First-principles data

Experimentally, Mg2Ga (P-62c) has a density of 3.25 g/cm³ (single crystal, X-ray density). Calculations on Mg₂Ga in P6̄2m, No. 189 with r2SCAN yield a calculated density of 3.351 g/cc, an average distance from each atom to its closest neighbor of 2.828 Å, a unit cell dimension a of 7.749 Å, a lattice constant c of 3.383 Å and a minimum distance from Ga to any other atom of 2.744 Å.

With PBEsol, we obtain for Rb₂K₂AgAuP₂ in Pm, No. 6 (-0.75% (010) biaxial strain) an E_strained − E_unstrained of 0.524 meV per atom and a mean in-plane normal stress in the tension-positive convention of -0.368 GPa.

With PBEsol, we obtain for H6NiO3F3 in R3m a calculated density of 2.667 g/cc, an average distance from each atom to its closest neighbor of 1.202 Å and an average Ni-site bond length (6 nearest neighbors) of 1.901 Å.

Calculations on TiTaCr in Imma, No. 74 with HSE06 yield a K_0 of 199 GPa.

Calculations on Mn₃PtNi₂ in Pmma, No. 51 with HSE06 (remark: doubtful: it includes the strain energy of another functional's geometry) yield a formation energy from the elements of -0.44 eV/atom.

With PBEsol, we obtain for Sc₃Au₂Zn₂Sn₂ in Cm, No. 8 a K_0 of 94 GPa.

With HSE06, we obtain for MoAgPt in Cmmm, No. 65 an average volume per atom of 15.7 Å³ per atom.

Calculations on Co₂Au₂InSb in P6̄m2, No. 187 with PBEsol yield a formation energy from the elements of 0.15 eV/atom.

Calculations on GeSc₂Se₂Te₂ in R3̄m, No. 166 with SevenNet-l3i5 (machine-learned potential) yield a formation energy from the elements of -0.62 eV/atom.

With GFN1-xTB (tight binding), we obtain for WMoS4 in Pmma (remark: doubtful: it relaxed to a cell whose proportions differ from the given one's by over 8%) an average volume per atom of 17.3 Å³ per atom.

With r2SCAN, we obtain for NbAg3 in P4/nmm (-1.5% uniaxial strain along [001]) a unit cell dimension a of 2.843 Å, a lattice constant c of 17.15 Å, a calculated density of 9.984 g/cc, an average distance from each atom to its closest neighbor of 2.843 Å, a shortest bond length from Nb to its first coordination sphere of 2.843 Å and a distance from niobium to the furthest atom in its first coordination sphere of 3.020 Å.

Calculations on Zr₈Zn₄InGa₃ in Immm, No. 71 (-3% (010) biaxial strain) with r2SCAN yield a unit cell dimension a of 5.916 Å, a lattice constant b of 8.235 Å, a lattice constant c of 12.12 Å, a calculated density of 7.397 g/cc, an average distance from each atom to its closest neighbor of 2.911 Å and a shortest bond length from Zr to its first coordination sphere of 2.898 Å.